DFT results

Within scalar-relativistic ωB97M-V, the Kr + Cs system (two neutral atoms in free space) (lowest electronic state found, relative to the separated-atom limit) (remark: not checked against measurements) is found to have an interaction energy (0.3 Å apart) of 11430.0 eV, an interaction energy (0.35 Å apart) of 7804.6 eV, an interaction energy (0.4 Å apart) of 5365.4 eV, an interaction energy (0.45 Å apart) of 3813.5 eV, an interaction energy (0.5 Å apart) of 2813.6 eV and an interaction energy (0.6 Å apart) of 1644.2 eV. Within r2SCAN on HSE06 geometries, the V_Zn-W_In complex in monoclinic InGaZnO4 (No. 10) (Ga and Zn ordered in rows, charge +2, spin 1/2, on the In site with 6 O at a mean 2.19 Å, about C1 symmetry, nucleus: Ga with 4 O at 1.85 to 1.88 Å, 2.54 Å from the atom with the most spin) (remark: not fully relaxed; the isotropic part lacks core polarization; in a test radical the isotropic part was over 25% off the all-electron value) is found to have an isotropic ⁶⁹Ga hyperfine coupling a of -51.9 MHz and an axial ⁶⁹Ga hyperfine coupling b (A∥ = a + 2b) of 0.65 MHz.